First-principles data

## chalcopyrite CdGeAs₂, ruthenium-for-germanium substitution, 1 out of 8
r2SCAN meta-GGA results
substitution energy: 0.90 eV

## MnGaGe (manganese gallium germanide) [I4/mmm], (1 0 0) slab, 7.8 Å thin film
HSE12s results
remark: doubtful
spin polarization ratio near the Fermi energy: -44.07 %

## In₃PAs₂ [Imm2], (1 0 0) slab, 6.4 Å thin film
HSE06 hybrid DFT results
ionisation energy: 5.40 eV

## Na₃Ca₂BiO₆ (sodium calcium bismuth oxide) [Fddd]
mBJ results
computed widest band gap in the vicinity of the Fermi level: 3.777 eV
computed energy gap between occupied and unoccupied states: 3.437 eV